CH3NCH2/Pt(111) adsorption system; rev-vdW-DF2; shortest bond from adsorbate C to surface Pt 2.05 Å; shortest bond from adsorbate N to surface Pt 2.09 Å; C-H bond length within the adsorbate 1.10 Å; longest C-N bond length within the adsorbate 1.47 Å